Relaxed structures from a DFT study of P substituting for Al at the coincidence interface of RuAl(110) with N-terminated TiN(111)

They can include metastable forms and reference structures, such as a clean host or a free molecule. Learned potentials proposed many of the starting structures, and made any amorphous part.

A periodic cell (Al77N84PRu78Ti63), relaxed in r2SCAN with the first 68 atoms held:
303
Lattice="-2.9827 8.4365 0 -17.8964 -4.2182 0 0.0428 -0.6317 20.9972" pbc="T T T"
Ti -6.276 -0.769 17.341
Ti -1.321 0.802 17.264
Ti -15.205 1.019 17.34
Ti -4.257 1.421 17.283
Ti -18.213 1.636 17.342
Ti -11.225 5.445 17.327
Ti -3.301 6.458 17.33
Ti -16.229 -4.036 17.393
Ti -11.24 -2.417 17.398
Ti -17.233 -1.185 17.447
Ti -9.238 -0.168 17.371
Ti -12.188 0.432 17.402
Ti -7.21 2.055 17.411
Ti -16.2 3.789 17.416
Ti -5.223 4.242 17.444
Ti -8.235 4.855 17.353
Ti -6.272 7.06 17.384
Ti -14.247 -1.791 17.511
Ti -10.185 2.658 17.452
Ti -13.209 3.204 17.458
Ti -2.273 3.633 17.485
N -17.883 -4.485 18.329
N -19.894 1.172 18.316
N -3.921 3.05 18.325
N -17.866 3.3 18.32
N -6.909 3.782 18.322
N -18.877 -1.853 18.401
N -2.942 0.342 18.428
N -14.887 2.618 18.404
N -9.933 4.431 18.433
N -4.916 5.973 18.383
N -15.898 -2.361 18.492
N -10.828 -0.698 18.526
N -16.986 0.495 18.493
N -5.899 0.877 18.505
N -8.864 1.602 18.53
N -11.845 2.06 18.506
N -12.892 4.904 18.521
N -12.853 -2.908 18.565
N -7.933 -1.406 18.616
N -13.88 -0.031 18.613
N -7.905 6.545 18.618
Ru -12.301 -0.96 19.931
Ru -15.267 -0.964 19.99
Ru -9.402 -0.799 20.03
Ru -6.415 -0.804 19.986
Al -1.974 1.276 20.005
Ru -18.279 -0.886 20.083
Ru -3.489 -0.833 20.1
Al -13.861 1.266 20.127
Ru -9.4 3.31 20.069
Ru -12.399 3.364 20.076
Al -10.833 5.459 20.068
Al -16.813 -3.007 20.161
Al -10.811 -3.02 20.215
Al -19.839 1.221 20.199
Al -16.813 1.253 20.227
Al -10.934 1.277 20.153
Al -7.927 1.266 20.227
Al -4.974 1.277 20.187
Ru -18.278 3.332 20.22
Ru -3.528 3.348 20.229
Ru -15.349 3.351 20.187
Ru -6.46 3.392 20.171
Al -7.901 5.463 20.235
Al -4.966 5.511 20.235
Ru -3.383 7.598 20.181
Al -13.825 -3.034 20.267
Ru -18.413 -2.352 1.167
Ru -15.412 -2.356 1.218
Ru -12.382 -2.331 1.227
Al -16.874 -0.251 1.243
Al -13.91 -0.257 1.246
Ru -15.364 1.837 1.181
Ru -12.413 1.837 1.158
Ru -9.448 1.838 1.209
Ru -18.373 1.868 1.206
Ru -6.46 1.868 1.219
Ru -3.458 1.899 1.181
Al -13.866 3.975 1.246
Al -10.919 3.97 1.206
Ru -12.385 6.116 1.185
Ru -9.461 6.101 1.155
Ru -6.479 6.099 1.25
Ru -3.48 6.086 1.212
Al -10.93 -0.241 1.264
Al -7.914 -0.236 1.277
Al -4.964 -0.225 1.276
Al -2.031 -0.234 1.258
Al -19.903 3.973 1.308
Al -16.86 3.975 1.315
Al -7.977 3.977 1.277
Al -4.995 3.991 1.344
Al -1.935 3.989 1.269
Al -16.92 -2.35 3.325
Al -13.9 -2.353 3.338
Al -10.9 -2.352 3.338
Ru -15.405 -0.242 3.339
Ru -12.415 -0.243 3.343
Al -19.877 1.878 3.349
Al -16.887 1.872 3.327
Al -13.901 1.864 3.317
Al -10.935 1.864 3.328
Al -7.936 1.871 3.343
Al -4.948 1.88 3.339
Al -1.99 1.881 3.331
Ru -12.404 3.972 3.32
Ru -9.45 3.976 3.332
Al -10.918 6.087 3.328
Al -7.97 6.091 3.331
Ru -18.374 -0.231 3.35
Ru -9.427 -0.242 3.359
Ru -6.451 -0.235 3.352
Ru -3.475 -0.227 3.363
Ru -18.377 3.977 3.362
Ru -15.379 3.976 3.353
Ru -6.465 3.979 3.382
Ru -3.468 3.989 3.367
Al -4.956 6.091 3.356
Ru -3.499 8.201 3.354
Ru -12.401 -2.352 5.444
Ru -9.427 -2.352 5.444
Ru -15.401 -2.332 5.428
Ru -15.41 1.877 5.438
Ru -12.431 1.874 5.431
Ru -9.42 1.876 5.425
Al -1.99 3.941 5.425
Al -19.885 4.044 5.397
Ru -9.441 6.088 5.449
Ru -6.455 6.098 5.437
Ru -18.408 -2.337 5.465
Al -16.913 -0.225 5.478
Al -13.912 -0.235 5.46
Al -10.926 -0.236 5.456
Al -7.916 -0.232 5.471
Al -4.974 -0.235 5.471
Al -1.99 -0.236 5.479
Ru -18.431 1.882 5.517
Ru -6.434 1.884 5.471
Ru -3.487 1.883 5.486
Al -16.879 3.985 5.472
Al -13.899 3.979 5.471
Al -10.941 3.975 5.463
Al -7.949 3.986 5.461
Al -4.938 4 5.488
Ru -3.42 6.092 5.53
Al -16.927 -2.334 7.477
Al -13.898 -2.347 7.487
Al -10.879 -2.349 7.542
P -19.825 1.913 7.453
Al -16.847 1.899 7.548
Al -13.957 1.862 7.531
Al -10.9 1.861 7.454
Al -7.909 1.874 7.526
Al -2.028 1.889 7.542
Al -10.922 6.078 7.53
Al -7.973 6.089 7.521
Al -5.031 6.105 7.548
Ru -15.428 -0.237 7.592
Ru -12.414 -0.237 7.589
Ru -9.411 -0.247 7.555
Ru -6.424 -0.245 7.647
Ru -3.502 -0.247 7.609
Ru -18.478 -0.11 7.624
Al -4.961 1.904 7.592
Ru -18.427 3.944 7.554
Ru -15.381 3.991 7.632
Ru -12.435 3.953 7.62
Ru -9.426 3.983 7.583
Ru -6.434 4.01 7.593
Ru -3.436 8.086 7.584
Ru -3.414 4.137 7.677
Ru -12.478 -2.394 9.608
Ru -18.413 -2.326 9.561
Ru -15.47 -2.332 9.564
Al -10.885 -0.303 9.562
Al -16.953 -0.221 9.58
Al -13.907 -0.227 9.59
Al -7.945 -0.248 9.563
Al -2.05 -0.191 9.565
Ru -9.387 1.822 9.628
Ru -12.318 1.864 9.567
Ru -18.62 1.998 9.622
Al -10.874 3.936 9.608
Al -7.918 3.946 9.573
Al -4.91 3.946 9.641
Al -16.967 3.98 9.61
Al -19.935 4.107 9.586
Ru -9.378 -2.39 9.699
Al -5.015 -0.244 9.729
Ru -15.466 1.872 9.723
Ru -6.439 1.909 9.726
Ru -3.449 1.855 9.703
Al -13.88 3.937 9.793
Al -1.995 3.899 9.775
Ru -9.435 6.018 9.811
Ru -6.458 6.016 9.774
Ru -3.572 6.192 9.881
N -7.937 -1.336 11.177
N -1.951 5.24 11.178
N -7.919 6.613 11.188
N -0.004 -0.338 11.265
N -2.952 0.305 11.267
N -16.749 0.474 11.34
N -3.988 3.152 11.286
N -17.851 3.294 11.261
N -6.98 3.602 11.269
N -9.944 4.33 11.288
N -5.022 5.901 11.27
N -18.851 -1.619 11.374
N -10.924 -0.769 11.412
N -5.908 0.777 11.36
N -14.857 2.833 11.395
N -12.901 4.863 11.367
N -12.869 -2.973 11.462
N -15.87 -2.326 11.471
N -13.844 -0.184 11.474
N -8.932 1.421 11.473
N -11.922 2.154 11.472
Ti -10.619 0.962 12.349
Ti -13.565 1.567 12.32
Ti -2.632 1.996 12.34
Ti -5.652 2.549 12.343
Ti -19.477 2.761 12.279
Ti -14.527 -3.426 12.389
Ti -17.541 -2.805 12.365
Ti -9.571 -1.854 12.415
Ti -7.606 0.351 12.443
Ti -16.499 2.163 12.368
Ti -8.632 3.15 12.384
Ti -3.641 4.769 12.402
Ti -6.602 5.372 12.43
Ti -4.601 7.621 12.395
Ti -12.54 -1.26 12.463
Ti -15.517 -0.656 12.451
Ti -4.618 -0.238 12.469
Ti -18.505 -0.039 12.476
Ti -11.586 3.785 12.511
Ti -14.52 4.398 12.531
Ti -9.566 5.975 12.457
N -1.314 0.842 13.636
N -18.191 1.658 13.637
N -2.293 3.656 13.648
N -5.277 4.23 13.637
N -3.288 6.45 13.609
N -6.276 7.036 13.642
N -16.218 -4.022 13.663
N -11.218 -2.381 13.748
N -14.206 -1.815 13.74
N -17.195 -1.185 13.691
N -6.277 -0.795 13.685
N -9.248 -0.19 13.716
N -12.221 0.424 13.738
N -15.197 1.038 13.701
N -4.285 1.443 13.654
N -7.259 2.022 13.679
N -10.237 2.625 13.715
N -13.21 3.225 13.744
N -16.204 3.833 13.731
N -8.251 4.834 13.651
N -11.227 5.463 13.693
Ti -17.863 -4.547 14.812
Ti -2.97 0.262 14.842
Ti -15.883 -2.311 14.927
Ti -18.881 -1.714 14.868
Ti -7.904 -1.325 14.908
Ti -10.862 -0.724 14.928
Ti -13.873 -0.137 14.936
Ti -16.865 0.489 14.904
Ti -5.946 0.879 14.886
Ti -19.864 1.114 14.861
Ti -8.914 1.496 14.927
Ti -11.899 2.094 14.938
Ti -14.86 2.698 14.93
Ti -3.942 3.109 14.859
Ti -17.854 3.288 14.86
Ti -6.929 3.708 14.87
Ti -9.895 4.327 14.908
Ti -4.982 5.927 14.867
Ti -7.94 6.53 14.89
Ti -12.892 -2.912 14.975
Ti -12.874 4.942 14.954
N -1.642 -0.853 16.046
N -14.533 -3.436 16.125
N -17.535 -2.852 16.06
N -4.616 -0.258 16.104
N -18.537 -0.061 16.101
N -7.591 0.371 16.145
N -13.546 1.543 16.148
N -2.631 1.978 16.053
N -16.54 2.163 16.106
N -5.605 2.58 16.081
N -19.529 2.793 16.05
N -8.582 3.183 16.116
N -11.557 3.763 16.14
N -3.62 4.778 16.057
N -6.594 5.395 16.081
N -9.566 6 16.112
N -9.567 -1.83 16.154
N -12.555 -1.251 16.188
N -15.544 -0.68 16.167
N -10.564 0.975 16.159
N -14.527 4.36 16.158

A periodic cell (Al77N84PRu78Ti63), relaxed in r2SCAN with the first 68 atoms held:
303
Lattice="-2.9827 8.4365 0 -17.8964 -4.2182 0 0.0428 -0.6317 20.9972" pbc="T T T"
Ti -6.276 -0.769 17.341
Ti -1.321 0.802 17.264
Ti -15.205 1.019 17.34
Ti -4.257 1.421 17.283
Ti -18.213 1.636 17.342
Ti -11.225 5.445 17.327
Ti -3.301 6.458 17.33
Ti -16.229 -4.036 17.393
Ti -11.24 -2.417 17.398
Ti -17.233 -1.185 17.447
Ti -9.238 -0.168 17.371
Ti -12.188 0.432 17.402
Ti -7.21 2.055 17.411
Ti -16.2 3.789 17.416
Ti -5.223 4.242 17.444
Ti -8.235 4.855 17.353
Ti -6.272 7.06 17.384
Ti -14.247 -1.791 17.511
Ti -10.185 2.658 17.452
Ti -13.209 3.204 17.458
Ti -2.273 3.633 17.485
N -17.883 -4.485 18.329
N -19.894 1.172 18.316
N -3.921 3.05 18.325
N -17.866 3.3 18.32
N -6.909 3.782 18.322
N -18.877 -1.853 18.401
N -2.942 0.342 18.428
N -14.887 2.618 18.404
N -9.933 4.431 18.433
N -4.916 5.973 18.383
N -15.898 -2.361 18.492
N -10.828 -0.698 18.526
N -16.986 0.495 18.493
N -5.899 0.877 18.505
N -8.864 1.602 18.53
N -11.845 2.06 18.506
N -12.892 4.904 18.521
N -12.853 -2.908 18.565
N -7.933 -1.406 18.616
N -13.88 -0.031 18.613
N -7.905 6.545 18.618
Ru -12.301 -0.96 19.931
Ru -15.267 -0.964 19.99
Ru -9.402 -0.799 20.03
Ru -6.415 -0.804 19.986
Al -1.974 1.276 20.005
Ru -18.279 -0.886 20.083
Ru -3.489 -0.833 20.1
Al -13.861 1.266 20.127
Ru -9.4 3.31 20.069
Ru -12.399 3.364 20.076
Al -10.833 5.459 20.068
Al -16.813 -3.007 20.161
Al -10.811 -3.02 20.215
Al -19.839 1.221 20.199
Al -16.813 1.253 20.227
Al -10.934 1.277 20.153
Al -7.927 1.266 20.227
Al -4.974 1.277 20.187
Ru -18.278 3.332 20.22
Ru -3.528 3.348 20.229
Ru -15.349 3.351 20.187
Ru -6.46 3.392 20.171
Al -7.901 5.463 20.235
Al -4.966 5.511 20.235
Ru -3.383 7.598 20.181
Al -13.825 -3.034 20.267
Ru -18.409 -2.339 1.162
Ru -15.409 -2.341 1.217
Ru -12.382 -2.321 1.226
Al -16.873 -0.238 1.246
Al -13.906 -0.244 1.244
Ru -15.363 1.85 1.181
Ru -18.37 1.879 1.206
Ru -12.412 1.85 1.158
Ru -9.449 1.85 1.205
Ru -6.46 1.882 1.215
Ru -3.457 1.913 1.176
Al -13.863 3.987 1.245
Al -10.918 3.982 1.205
Ru -12.385 6.127 1.183
Ru -9.46 6.112 1.154
Ru -6.479 6.108 1.245
Ru -3.477 6.097 1.208
Al -10.935 -0.229 1.255
Al -7.915 -0.224 1.27
Al -4.965 -0.214 1.263
Al -2.026 -0.224 1.251
Al -19.893 3.987 1.297
Al -16.862 3.988 1.316
Al -7.979 3.988 1.276
Al -4.989 4.005 1.348
Al -1.933 4.001 1.266
Al -16.91 -2.321 3.319
Al -13.893 -2.326 3.337
Al -10.898 -2.33 3.335
Ru -15.398 -0.216 3.337
Ru -12.41 -0.217 3.343
Ru -9.436 -0.218 3.342
Ru -6.448 -0.209 3.335
Ru -3.475 -0.201 3.336
Ru -0.491 -0.205 3.335
Al -19.873 1.906 3.344
Al -16.881 1.899 3.326
Al -13.897 1.889 3.32
Al -10.93 1.891 3.327
Al -7.94 1.895 3.335
Al -4.95 1.907 3.332
Al -1.981 1.902 3.312
Ru -12.401 3.997 3.319
Ru -9.447 4.004 3.333
Al -10.916 6.113 3.326
Al -7.963 6.113 3.337
Al -4.96 6.116 3.344
Ru -18.38 -0.207 3.353
Ru -18.376 4.013 3.365
Ru -15.373 4.001 3.35
Ru -6.466 4.004 3.375
Ru -3.453 4.01 3.369
Ru -18.397 -2.285 5.433
Ru -15.391 -2.305 5.425
Ru -12.393 -2.313 5.445
Ru -9.426 -2.322 5.444
Al -7.944 -0.197 5.419
Al -4.971 -0.192 5.42
Al -1.962 -0.181 5.397
Ru -15.4 1.914 5.442
Ru -12.418 1.911 5.428
Ru -9.413 1.919 5.427
Al -19.876 4.033 5.45
Al -16.891 -0.189 5.468
Al -13.904 -0.2 5.457
Al -10.91 -0.197 5.455
Ru -18.378 1.924 5.459
Ru -6.446 1.914 5.463
Ru -3.469 1.933 5.452
Al -16.862 4.027 5.472
Al -13.894 4.014 5.47
Al -10.929 4.015 5.464
Al -7.939 4.031 5.469
Al -4.953 4.036 5.479
Al -1.993 4.044 5.492
Ru -9.441 6.134 5.451
Ru -6.443 6.139 5.45
Ru -3.471 6.136 5.469
Al -16.904 -2.277 7.468
Al -13.872 -2.287 7.503
Al -10.875 -2.303 7.543
Ru -3.466 -0.193 7.51
Ru -0.509 -0.172 7.55
Al -13.939 1.91 7.519
Al -10.88 1.903 7.46
Al -7.904 1.935 7.54
Al -4.961 2.012 7.51
Al -2.022 1.957 7.529
Al -10.933 6.102 7.533
Al -7.96 6.097 7.506
Ru -15.404 -0.18 7.591
Ru -12.396 -0.185 7.579
Ru -9.383 -0.207 7.556
Ru -6.439 -0.217 7.605
Ru -18.417 -0.14 7.604
Al -16.908 1.941 7.551
Al -19.885 1.957 7.565
Ru -15.37 4.034 7.63
Ru -12.424 3.995 7.619
Ru -9.411 4.026 7.594
Ru -18.363 4.052 7.577
Ru -6.424 4.074 7.648
Al -4.946 6.152 7.574
Ru -3.499 4.082 7.706
P -4.907 -0.009 9.198
Al -19.909 4.13 9.532
Ru -15.47 -2.268 9.576
Ru -12.443 -2.323 9.629
Ru -18.415 -2.236 9.583
Al -16.922 -0.161 9.573
Al -13.886 -0.173 9.59
Al -10.872 -0.226 9.551
Al -7.958 -0.196 9.602
Al -1.974 -0.101 9.553
Ru -12.307 1.917 9.568
Ru -9.364 1.876 9.636
Al -10.86 3.999 9.601
Al -7.884 4.027 9.606
Ru -9.382 -2.332 9.728
Ru -6.366 1.831 9.728
Ru -3.497 1.824 9.699
Ru -15.42 1.948 9.685
Al -1.994 4.037 9.653
Al -16.92 4.067 9.655
Ru -18.478 2.032 9.772
Al -13.863 3.995 9.781
Al -4.971 4.096 9.791
Ru -9.473 6.089 9.833
Ru -6.725 6.386 9.761
Ru -3.506 6.31 9.876
N -7.96 -1.329 11.194
N -19.814 1.005 11.203
N -5.024 5.767 11.219
N -2.961 8.072 11.248
N -2.858 0.302 11.281
N -3.976 3.127 11.281
N -17.826 3.344 11.313
N -6.967 3.563 11.258
N -9.963 4.324 11.302
N -7.986 6.428 11.332
N -18.839 -1.669 11.418
N -10.939 -0.779 11.384
N -16.766 0.457 11.359
N -14.866 2.827 11.408
N -12.915 4.865 11.368
N -12.874 -2.985 11.46
N -15.861 -2.336 11.484
N -13.853 -0.19 11.476
N -6.008 0.816 11.48
N -8.943 1.414 11.485
N -11.928 2.138 11.48
Ti -4.586 -0.252 12.288
Ti -13.577 1.563 12.319
Ti -2.617 1.981 12.345
Ti -19.468 2.744 12.289
Ti -14.515 -3.433 12.421
Ti -17.522 -2.835 12.364
Ti -9.584 -1.863 12.428
Ti -10.631 0.955 12.361
Ti -16.504 2.155 12.356
Ti -5.652 2.521 12.403
Ti -8.643 3.137 12.389
Ti -3.626 4.745 12.389
Ti -6.605 5.341 12.374
Ti -4.568 7.56 12.368
Ti -12.544 -1.263 12.46
Ti -15.519 -0.665 12.457
Ti -18.502 -0.06 12.474
Ti -7.63 0.349 12.484
Ti -11.597 3.776 12.504
Ti -14.528 4.39 12.547
Ti -9.581 5.96 12.495
N -1.306 0.802 13.636
N -4.281 1.413 13.636
N -18.186 1.644 13.643
N -3.282 6.429 13.601
N -6.282 7.018 13.605
N -16.218 -4.034 13.679
N -17.194 -1.205 13.701
N -6.271 -0.805 13.69
N -9.267 -0.2 13.732
N -12.226 0.417 13.741
N -15.199 1.034 13.706
N -7.278 2.02 13.704
N -10.246 2.619 13.722
N -13.216 3.218 13.747
N -2.287 3.632 13.658
N -16.203 3.829 13.741
N -5.271 4.215 13.653
N -8.253 4.81 13.672
N -11.242 5.451 13.704
N -11.227 -2.382 13.751
N -14.206 -1.815 13.75
Ti -17.865 -4.564 14.814
Ti -2.985 0.245 14.815
Ti -15.884 -2.315 14.937
Ti -18.877 -1.726 14.874
Ti -7.932 -1.338 14.933
Ti -10.869 -0.73 14.934
Ti -13.873 -0.139 14.939
Ti -16.864 0.481 14.906
Ti -5.948 0.854 14.895
Ti -19.866 1.104 14.861
Ti -8.918 1.491 14.94
Ti -11.907 2.09 14.936
Ti -14.864 2.692 14.934
Ti -3.931 3.101 14.87
Ti -17.854 3.279 14.872
Ti -6.934 3.705 14.882
Ti -9.908 4.317 14.918
Ti -4.978 5.905 14.863
Ti -7.946 6.524 14.882
Ti -12.893 -2.911 14.984
Ti -12.875 4.936 14.958
N -1.646 -0.86 16.038
N -14.533 -3.442 16.13
N -17.535 -2.862 16.062
N -4.612 -0.267 16.099
N -18.534 -0.073 16.103
N -7.591 0.365 16.149
N -2.63 1.961 16.05
N -16.541 2.157 16.109
N -5.603 2.571 16.08
N -19.528 2.785 16.055
N -8.584 3.181 16.121
N -11.565 3.757 16.146
N -3.619 4.767 16.06
N -6.594 5.394 16.078
N -9.567 5.996 16.112
N -9.576 -1.836 16.164
N -12.559 -1.253 16.193
N -15.545 -0.683 16.17
N -10.569 0.972 16.163
N -13.548 1.542 16.151
N -14.533 4.355 16.161

A slab (Al77N84PRu78Ti63), relaxed in r2SCAN with the first 68 atoms held:
303
Lattice="-2.9827 8.4365 0 -17.8964 -4.2182 0 0 0 32.23" pbc="T T F"
Ti -1.321 0.802 12.336
Ti -6.276 -0.769 12.412
Ti -9.238 -0.168 12.442
Ti -15.205 1.019 12.412
Ti -4.257 1.421 12.355
Ti -18.213 1.636 12.414
Ti -8.235 4.855 12.425
Ti -11.225 5.445 12.398
Ti -3.301 6.458 12.401
Ti -11.24 -2.417 12.469
Ti -17.233 -1.185 12.519
Ti -12.188 0.432 12.473
Ti -7.21 2.055 12.483
Ti -10.185 2.658 12.524
Ti -13.209 3.204 12.53
Ti -16.2 3.789 12.487
Ti -5.223 4.242 12.515
Ti -19.212 4.401 12.464
Ti -6.272 7.06 12.455
Ti -14.247 -1.791 12.582
Ti -2.273 3.633 12.556
N -3.921 3.05 13.396
N -17.866 3.3 13.392
N -6.909 3.782 13.394
N -1.998 5.39 13.387
N -2.969 8.17 13.4
N -2.942 0.342 13.499
N -0.981 2.365 13.473
N -14.887 2.618 13.476
N -9.933 4.431 13.505
N -4.916 5.973 13.455
N -12.853 -2.908 13.636
N -15.898 -2.361 13.563
N -10.828 -0.698 13.597
N -16.986 0.495 13.564
N -5.899 0.877 13.577
N -8.864 1.602 13.601
N -11.845 2.06 13.577
N -12.892 4.904 13.593
N -7.933 -1.406 13.687
N -13.88 -0.031 13.684
N -7.905 6.545 13.69
Ru -12.301 -0.96 15.003
Ru -15.267 -0.964 15.062
Ru -9.402 -0.799 15.101
Ru -6.415 -0.804 15.058
Al -1.974 1.276 15.077
Ru -9.4 3.31 15.141
Ru -12.399 3.364 15.148
Al -10.833 5.459 15.139
Al -16.813 -3.007 15.232
Ru -18.279 -0.886 15.155
Al -13.861 1.266 15.199
Al -10.934 1.277 15.225
Ru -6.46 3.392 15.242
Ru -6.472 7.604 15.171
Al -13.825 -3.034 15.338
Al -16.813 1.253 15.299
Al -7.927 1.266 15.298
Al -4.974 1.277 15.258
Ru -18.278 3.332 15.291
Ru -3.528 3.348 15.3
Ru -15.349 3.351 15.258
Al -13.794 5.417 15.286
Al -1.943 5.439 15.27
Al -7.901 5.463 15.307
Al -4.966 5.511 15.307
Ru -3.383 7.598 15.253
N -15.862 -2.29 6.54
N -7.933 -1.291 6.54
N -2.956 0.322 6.5
N -16.857 0.519 6.537
N -5.947 0.922 6.519
N -8.925 1.519 6.549
N -0.954 2.534 6.512
N -3.948 3.135 6.509
N -17.85 3.335 6.533
N -6.937 3.729 6.522
N -9.92 4.327 6.54
N -1.95 5.342 6.512
N -4.942 5.942 6.505
N -7.933 6.541 6.517
N -2.943 8.159 6.505
N -12.888 -2.897 6.558
N -10.907 -0.688 6.559
N -13.879 -0.087 6.559
N -11.898 2.118 6.563
N -14.872 2.725 6.558
N -12.898 4.932 6.557
Ti -2.617 2.023 7.247
Ti -4.607 7.644 7.236
Ti -14.542 -3.406 7.304
Ti -17.524 -2.798 7.264
Ti -9.581 -1.804 7.301
Ti -12.555 -1.2 7.316
Ti -15.535 -0.593 7.299
Ti -4.616 -0.191 7.251
Ti -18.522 0.013 7.269
Ti -7.596 0.407 7.293
Ti -10.57 1.008 7.321
Ti -13.548 1.61 7.316
Ti -16.531 2.218 7.289
Ti -5.604 2.623 7.268
Ti -19.515 2.823 7.254
Ti -8.588 3.22 7.293
Ti -11.57 3.818 7.308
Ti -14.55 4.423 7.315
Ti -3.614 4.833 7.262
Ti -6.6 5.429 7.264
Ti -9.584 6.029 7.277
N -17.191 -1.18 8.829
N -6.275 -0.77 8.814
N -9.256 -0.167 8.843
N -1.297 0.832 8.791
N -4.285 1.434 8.797
N -18.181 1.627 8.823
N -7.264 2.037 8.829
N -2.278 3.648 8.798
N -16.194 3.844 8.844
N -5.275 4.248 8.795
N -19.182 4.446 8.814
N -8.261 4.844 8.813
N -11.241 5.445 8.836
N -3.276 6.451 8.796
N -6.273 7.054 8.795
N -11.236 -2.387 8.857
N -14.208 -1.789 8.857
N -12.23 0.421 8.86
N -15.201 1.018 8.851
N -10.243 2.635 8.851
N -13.215 3.235 8.857
Ti -2.967 0.286 9.872
Ti -16.839 0.49 9.936
Ti -5.959 0.901 9.93
Ti -0.97 2.51 9.912
Ti -3.957 3.106 9.932
Ti -17.835 3.295 9.936
Ti -6.925 3.72 9.95
Ti -9.91 4.327 9.943
Ti -1.953 5.313 9.922
Ti -4.971 5.923 9.925
Ti -7.962 6.531 9.936
Ti -2.923 8.12 9.872
Ti -12.88 -2.907 9.995
Ti -15.857 -2.312 9.977
Ti -7.937 -1.311 9.961
Ti -10.869 -0.714 9.983
Ti -13.839 -0.124 9.979
Ti -8.911 1.514 9.995
Ti -11.892 2.109 9.993
Ti -14.868 2.703 9.969
Ti -12.897 4.932 9.969
N -17.523 -2.855 11.131
N -2.616 1.969 11.119
N -19.529 2.788 11.119
N -3.614 4.775 11.132
N -6.596 5.405 11.147
N -4.628 7.59 11.108
N -9.574 -1.838 11.205
N -12.56 -1.253 11.249
N -15.541 -0.674 11.23
N -4.615 -0.252 11.157
N -18.524 -0.066 11.17
N -7.584 0.371 11.209
N -10.566 0.978 11.226
N -13.549 1.545 11.21
N -16.536 2.159 11.172
N -5.601 2.583 11.156
N -8.591 3.196 11.188
N -11.568 3.767 11.204
N -14.531 4.357 11.218
N -17.51 4.994 11.195
N -9.571 6.003 11.164
Ru -12.371 1.198 17.228
Ru -0.471 1.225 17.236
Ru -9.419 5.462 17.228
Ru -15.368 -2.995 17.288
Al -16.831 -0.89 17.312
Al -13.864 -0.895 17.31
Al -10.89 -0.88 17.33
Al -7.874 -0.873 17.346
Al -4.927 -0.866 17.341
Ru -18.329 1.227 17.277
Ru -15.32 1.197 17.251
Ru -9.406 1.2 17.278
Ru -6.419 1.228 17.293
Ru -3.415 1.255 17.251
Al -13.822 3.338 17.313
Al -10.877 3.332 17.274
Al -7.935 3.336 17.341
Al -1.894 3.347 17.335
Ru -3.437 5.446 17.287
Ru -15.323 5.467 17.3
Ru -12.342 5.479 17.255
Ru -6.437 5.458 17.319
Al -4.968 7.561 17.326
Al -19.859 3.334 17.372
Al -16.82 3.336 17.384
Al -4.946 3.349 17.416
Al -16.866 -2.994 19.396
Al -13.865 -2.996 19.413
Ru -18.333 -0.883 19.418
Ru -15.355 -0.886 19.405
Ru -12.374 -0.885 19.414
Ru -9.392 -0.887 19.427
Ru -6.408 -0.88 19.427
Al -16.838 1.229 19.395
Al -13.853 1.224 19.399
Al -10.889 1.221 19.401
Al -7.913 1.222 19.421
Al -4.908 1.232 19.407
Al -1.937 1.229 19.392
Ru -18.344 3.34 19.431
Ru -15.336 3.335 19.414
Ru -12.361 3.33 19.384
Ru -9.405 3.33 19.4
Ru -6.43 3.328 19.445
Ru -3.414 3.334 19.44
Al -13.842 5.441 19.417
Al -10.875 5.444 19.403
Al -7.928 5.443 19.411
Al -4.925 5.441 19.42
Al -1.934 5.449 19.414
Ru -6.416 7.558 19.428
Ru -3.446 7.558 19.426
Ru -15.359 -2.993 21.533
Al -16.842 -0.886 21.527
Al -13.867 -0.886 21.525
Al -10.885 -0.895 21.53
Al -7.905 -0.887 21.534
Al -4.921 -0.885 21.537
Ru -18.331 1.223 21.532
Ru -15.361 1.228 21.523
Ru -12.366 1.222 21.527
Ru -9.4 1.215 21.538
Ru -6.411 1.22 21.538
Ru -3.424 1.227 21.535
Ru -0.447 1.227 21.529
Al -19.84 3.332 21.517
Al -16.844 3.334 21.506
Al -13.852 3.328 21.506
Al -10.884 3.326 21.505
Al -7.916 3.328 21.523
Al -4.921 3.332 21.529
Al -1.928 3.336 21.534
Ru -15.36 5.436 21.53
Ru -12.361 5.432 21.532
Ru -9.399 5.442 21.542
Ru -6.418 5.44 21.535
Ru -3.43 5.441 21.535
Al -4.923 7.551 21.533
Al -16.846 -2.994 23.637
Al -13.86 -3.001 23.647
Ru -18.334 -0.886 23.625
Ru -15.355 -0.887 23.631
Ru -12.376 -0.893 23.642
Ru -9.395 -0.895 23.638
Ru -6.415 -0.892 23.631
Al -16.837 1.227 23.649
Al -13.865 1.179 23.585
Al -7.909 1.214 23.642
Al -4.921 1.217 23.643
Al -1.932 1.223 23.643
Ru -18.339 3.331 23.596
Ru -15.321 3.329 23.641
Ru -12.407 3.324 23.645
Ru -9.397 3.324 23.604
Ru -6.414 3.325 23.622
Ru -3.43 3.33 23.624
Al -7.904 5.437 23.644
Al -4.923 5.438 23.638
Al -1.933 5.439 23.634
Al -13.864 5.474 23.59
Ru -6.409 7.549 23.627
Ru -3.427 7.55 23.62
Al -10.892 1.218 23.654
Al -10.893 5.429 23.66
P -13.865 3.331 25.53
Ru -18.322 -2.977 25.729
Ru -15.359 -2.97 25.731
Al -13.846 -0.873 25.71
Al -10.909 -0.911 25.714
Al -7.929 -0.948 25.72
Al -4.911 -0.891 25.712
Al -16.82 -0.832 25.715
Ru -18.351 1.214 25.73
Ru -9.395 1.185 25.739
Ru -6.426 1.195 25.73
Ru -3.427 1.218 25.733
Ru -12.429 1.349 25.723
Ru -15.289 1.365 25.72
Al -19.834 3.336 25.696
Al -16.956 3.329 25.704
Al -10.78 3.324 25.712
Al -7.901 3.315 25.701
Al -4.93 3.316 25.709
Al -1.941 3.324 25.708
Ru -15.309 5.302 25.721
Ru -12.443 5.294 25.727
Ru -9.382 5.44 25.74
Ru -6.408 5.433 25.731
Ru -3.427 5.434 25.725
Al -4.906 7.555 25.71
